Simulation summary

* L10 FePt (P4/mmm, no. 123), +4.5% shear strain between [110] and [001]: MEAM (force field) strain energy 9.037 meV/atom, stress in shear 4.841 GPa
* orthorhombic Cs2Li2RhO4 (Immm, no. 71), +2% biaxial strain in the (001) plane: PET-OMat-S (machine-learned potential) strain energy 4.989 meV/atom, half-trace of the in-plane stress tensor (compression negative) 2.213 GPa
* orthorhombic Ni5In2 (Cccm, no. 66), +3% biaxial strain in the (001) plane: PET-OMat-S (machine-learned potential) strain energy 16.12 meV/atom, half-trace of the in-plane stress tensor (compression negative) 6.100 GPa
* ε-InSe (P-6m2), +3.6% uniaxial strain along [11-20], other dimensions held: MACE-MPA-0+D3(BJ) (machine-learned potential) strain energy 7.446 meV/atom, applied uniaxial stress (σ > 0 for tension) 2.105 GPa
* CaSb (P63/mmc), +3% biaxial strain in the (0001) plane: WC (remark: doubtful: the k-mesh, or the interpolation on it, may be too coarse) strain energy 14.82 meV/atom, half-trace of the in-plane stress tensor (compression negative) 2.392 GPa
* rhombohedral Hg7Se5Te2 (R3m, no. 160), +1.5% biaxial strain in the (0001) plane: Stillinger-Weber (force field) strain energy 3.176 meV/atom, half-trace of the in-plane stress tensor (compression negative) 1.139 GPa
* cubic La2Sn2O7 (Fd-3m, no. 227), +3% uniaxial strain along [110], other dimensions held: PET-OMAD-S (machine-learned potential) strain energy 8.154 meV/atom, applied uniaxial stress (σ > 0 for tension) 5.505 GPa
* orthorhombic SnGeCSi5 (P222, no. 16), -1.5% uniaxial strain along [001]: PET-MAD-S 1.6 (machine-learned potential) strain energy 1.386 meV/atom, applied uniaxial stress (σ > 0 for tension) -1.509 GPa
* cubic NaSrHfNbO6 (F-43m, no. 216), +3% biaxial strain in the (001) plane: SevenNet-0+D3(BJ) (machine-learned potential) strain energy 28.26 meV/atom, half-trace of the in-plane stress tensor (compression negative) 10.70 GPa
* monoclinic ordered Mg0.5Hg0.5S (Cm, no. 8), -1% biaxial strain in the (001) plane: GGA-PBEsol strain energy 0.967 meV/atom, half-trace of the in-plane stress tensor (compression negative) -0.627 GPa
* tiemannite (HgSe), +1.5% shear strain between [001] and [110]: Stillinger-Weber (force field) strain energy 0.450 meV/atom, stress in shear 0.342 GPa
* orthorhombic BaCaTi2O6 (Amm2, no. 38), -1.5% biaxial strain in the (010) plane: rigid-ion Morse (force field) (remark: doubtful) strain energy 6.236 meV/atom, half-trace of the in-plane stress tensor (compression negative) -5.600 GPa
* zinc-blende CdS, +2.25% shear strain between [110] and [001]: Stillinger-Weber (force field) strain energy 1.828 meV/atom, stress in shear 1.048 GPa
* orthorhombic CeRu2CP (Cmcm, no. 63), +2.25% biaxial strain in the (001) plane: GGA-PBEsol strain energy 15.43 meV/atom, half-trace of the in-plane stress tensor (compression negative) 7.388 GPa
* cubic PtAg3 (Pm-3m, no. 221), +2.4% shear strain between [001] and [110]: EAM (force field) strain energy 1.842 meV/atom, stress in shear 1.543 GPa
* monoclinic KAgHgS2 (C2/m, no. 12), +3% biaxial strain in the (010) plane, other dimensions held: r²SCAN strain energy 5.239 meV/atom, half-trace of the in-plane stress tensor (compression negative) 1.001 GPa